one F atom on free-standing graphene with a divacancy whose 4 rim atoms are replaced by N, saddle-point configuration for penetration by r2SCAN+rVV10 => distance from the sheet's mid-plane 0.26 Å, Bader charge of F -0.29 e, magnetic moment in the PAW sphere of F 0.02 μB, shortest distance from the guest F to the sheet's N 1.35 Å, largest displacement of an atom of the sheet 0.59 Å, deformation energy of the sheet 0.94 eV
one Ca atom on free-standing monolayer 1T-PtSe2 with two Se vacancies, one in each face and as close as they can be, at the transition state for passing through by r2SCAN+rVV10 => distance from the sheet's mid-plane 0.00 Å, Bader charge of Ca 1.42 e, Hirshfeld moment of Ca 0.00 μB, net spin moment 0.0 μB, shortest Ca-Pt distance 2.61 Å, shortest Ca-Se distance 3.11 Å
Ca single atom on free-standing 1H-phase MoS₂ monolayer with one Nb dopant occupying one Mo site, at its final position after adsorption by r2SCAN+rVV10 (remark: this method missed its lab check) => distance from the sheet's mid-plane 3.36 Å
single Br atom on free-standing 1L h-BN with a four-atom vacancy of one N plus its three first neighbours, in its as-landed position by r2SCAN+rVV10 (remark: bonds of the sheet break open) => distance from the sheet's mid-plane 1.12 Å, Bader charge of Br 0.39 e, magnetic moment in the PAW sphere of Br 0.18 μB, shortest distance from the guest Br to the sheet's N 1.85 Å, largest displacement of an atom of the sheet 0.81 Å, net spin moment 1 μB
single Sc atom on freestanding graphene with an alternating N/O-substituted divacancy of 4 rim atoms, at its final position after adsorption by r2SCAN+rVV10 (remark: this method missed its lab check) => distance from the sheet's mid-plane 0.92 Å
single Ta atom on unsupported pristine trigonal-prismatic (1H) monolayer MoS₂ at 4% equibiaxial tensile strain, at the highest point of the minimum-energy path through the sheet by r2SCAN+rVV10 (remark: the highest hop lies on one face, not in the crossing) => distance from the sheet's mid-plane 2.90 Å, Bader charge of Ta 1.10 e, shortest Ta-S distance 2.31 Å, shortest Ta-Mo distance 3.14 Å, deformation energy of the sheet 0.29 eV
single Al atom on S-deficient freestanding monolayer 1T-SnS₂, with a closest pair of S atoms removed from the top and bottom surfaces, at the minimum-energy position by r2SCAN+rVV10 (remark: a lower state that displaces an atom of the sheet isn't counted) => distance from the sheet's mid-plane 1.15 Å
one Ar atom on free-standing graphene with a four-atom hole (one C and its three neighbours), in its physisorption well by r2SCAN+rVV10 => distance from the sheet's mid-plane 2.92 Å, lateral distance from the defect's centre 0.01 Å, Bader charge of Ar -0.01 e, shortest distance from the guest Ar to the sheet's C 3.69 Å, largest displacement of an atom of the sheet 0.00 Å, net spin moment 1 μB
Hf adatom on free-standing 1H-WSe₂ monolayer with a WSe_6 vacancy, one W removed with all six nearest Se, at the highest point of the minimum-energy path through the sheet by r2SCAN+rVV10 => distance from the sheet's mid-plane 0.22 Å, Bader charge of Hf 1.35 e, Hirshfeld moment of Hf 0.20 μB, net spin moment 2 μB, shortest Hf-W distance 3.07 Å, deformation energy of the sheet 0.90 eV
P/1H-MoS₂ (one P atom, pristine free-standing monolayer), in its as-landed position by r2SCAN+rVV10 => distance from the sheet's mid-plane 3.56 Å, Bader charge of P 0.38 e, magnetic moment in the PAW sphere of P 0.36 μB, shortest distance from the guest P to the sheet's S 2.00 Å, largest displacement of an atom of the sheet 0.04 Å, net spin moment 1 μB
one C atom on free-standing pristine monolayer h-BN, where it lands by r2SCAN+rVV10 => distance from the sheet's mid-plane 1.74 Å, Bader charge of C -0.23 e, magnetic moment in the PAW sphere of C 0.84 μB, shortest distance from the guest C to the sheet's N 1.69 Å, largest displacement of an atom of the sheet 0.16 Å, net spin moment 2 μB
single Li atom on unsupported pristine trigonal-prismatic (1H) monolayer WSe₂ at 2% equibiaxial tensile strain, at the highest point of the minimum-energy path through the sheet by r2SCAN+rVV10 => distance from the sheet's mid-plane 0.37 Å, Bader charge of Li 0.80 e, Hirshfeld moment of Li 0.03 μB, net spin moment 1 μB, shortest Li-W distance 2.31 Å, shortest Li-Se distance 2.31 Å